DFT results

We ran DFT (r2SCAN) on a Ga atom (bonded to 4 O; 3.65 Å from the defect) at an O vacancy holding one H (charge -1; as H on metal; the missing O was bonded to 2 In, 1 Ga and 1 Zn; nearest metals In at 1.9 Å, Ga at 1.9 Å, Zn at 2.0 Å, In at 2.7 Å and Ga at 3.6 Å) in non-crystalline InGaZnO4 formed by cooling at 270 kelvin per picosecond (remark: such values missed their lab check; a learned potential made the glass; it may ionize in a larger cell; metals trap two of the electrons, and in HSE06 such forms are almost never as stable as charge +1) and found that its ⁷¹Ga QCC (C_Q) is -15.1 MHz and its asymmetry parameter of the nuclear quadrupole interaction is 0.21.

When a Ga atom (bonded to 5 O at 1.81 to 2.28 Å) in amorphous Ga2O3 (defect-free, quenched sample 3) is calculated with LAK on r²SCAN geometries (remark: such values missed their lab check; a learned potential made the glass), the ⁷¹Ga QCC (C_Q) is -27.9 MHz.